DFT results

With RPBE, we obtain for Ta at the Σ5 (210)[001] symmetric tilt grain boundary in fcc Ir (one solute atom per 0.83 nm²) (remark: the same calculation in r2SCAN missed its lab check) an E_seg at the most favorable segregation site, relative to a substitutional site in bulk Ir (negative if bound) of -0.16 eV.
With PBEsol, we obtain for Lu-doped rutile TiO2 with 2 Lu replacing Ti and 1 O vacancy per 8 formula units (lowest-energy config. found, stress = 0, s.g. Imm2) (remark: not checked against measurements) a lowest zone-center optical phonon frequency of the 23-atom cell without LO-TO splitting of 53 cm^-1 and a highest optical phonon frequency at q = 0 (23-atom cell, no non-analytical correction) of 812 cm^-1.